Simulation summary

| compound | system | method | remark | Δ_rH(298 K) [eV] |
|---|---|---|---|---|
| the reaction Ni(Me-amd)2(g) + H2(g) → Ni(s) + 4 HCN(g) + 4 CH4(g) | Me-amd: N,N'-dimethylacetamidinate | ωB97M(2) with measured sublimation enthalpies | the same calculation in ωB97M-V missed its lab check | 1.55 |
| reaction 2 Ni(iPr-amd)2(g) + 3/2 SiH3Cl(g) → Ni2Si(s) + 4 CH3CH(CH3)NC(CH3)NC(CH3)CH3(g) + 1/2 SiHCl3(g) + 4 H2(g) | iPr-amd: N,N'-diisopropylacetamidinate | ωB97M(2) with measured sublimation enthalpies and rev-vdW-DF2's formation energy of the solid | the same calculation in ωB97M-V missed its lab check | -0.09 |
| deposition of solid Rh from one RhH(PF3)4(g) and 1/4 O2(g), releasing 4 PF3(g) and 1/2 H2O(g) | - | ωB97M(2) with measured sublimation enthalpies | the same calculation in ωB97M-V missed its lab check | 0.89 |
| reaction TiCpCl3(g) + 4 SiH2Cl2(g) → TiSi2(s) + CpH(g) + 2 SiCl2(g) + 7 HCl(g) | - | ωB97M(2) with measured sublimation enthalpies and rev-vdW-DF2's formation energy of the solid | the same calculation in ωB97M-V missed its lab check | 8.62 |
| reaction Ti(CH3CH(CH3)O)4(g) + 3 [Al(CH3)2Cl]2(g) → Al3Ti(s) + 3 Al(CH3)Cl2(g) + 4 CH3CHCH2(g) + 5/3 CH3CCH(g) + 4 CO(g) + 73/6 H2(g) | - | ωB97M-V with measured sublimation enthalpies and rev-vdW-DF2's formation energy of the solid | this method missed its lab check | 20.22 |
| reaction Ir(EtCp)(chd)(g) + 1/12 CH3OH(g) → Ir(s) + 13/6 chd(g) + 1/12 CO(g) | chd: 1,3-cyclohexadiene | ωB97M(2) with measured sublimation enthalpies | the same calculation in ωB97M-V missed its lab check | 1.32 |
| reaction Ru(dmpd)2(g) + CH3OH(g) → Ru(s) + 2 Hdmpd(g) + HCHO(g) | Hdmpd: 2,4-dimethyl-1,3-pentadiene, dmpd: 2,4-dimethylpentadienyl | ωB97M(2) with measured sublimation enthalpies | the same calculation in ωB97M-V missed its lab check | 0.38 |
| the reaction IrCp(CO)2(g) + 15/7 AlH(CH3)2(g) → IrAl(s) + 8/7 AlCp(g) + 2 CO(g) + 25/7 CH4(g) | - | CCSD(T) with measured sublimation enthalpies and rev-vdW-DF2's formation energy of the solid | - | -2.74 |
| the reaction 5 Ti(C6H6)2(g) + 3/2 Si3H8(g) → Ti5Si3(s) + 10 C6H6(g) + 3 H2(g) + 3/2 SiH4(g) | - | ωB97M-V with measured sublimation enthalpies and rev-vdW-DF2's formation energy of the solid | this method missed its lab check | -11.28 |
| the reaction Pt(CH3)2(cod)(g) + 10 O2(g) → Pt(s) + 10 CO2(g) + 9 H2(g) | cod: 1,5-cyclooctadiene | ωB97M(2) with measured sublimation enthalpies | the same calculation in ωB97M-V missed its lab check | -41.17 |
| the reaction WOCl4(g) + 3 HCOOH(g) → W(s) + 3 CO2(g) + 4 HCl(g) + H2O(g) | - | ωB97M-V with measured sublimation enthalpies | this method missed its lab check | -0.13 |
| reaction Co(tmeda)Cl2(g) + 3 SiH2I2(g) → CoSi2(s) + tmeda(g) + SiCl2(g) + 3 H2(g) + 3 I2(g) | tmeda: tetramethylethylenediamine | ωB97M(2) with measured sublimation enthalpies and rev-vdW-DF2's formation energy of the solid | the same calculation in ωB97M-V missed its lab check | 4.23 |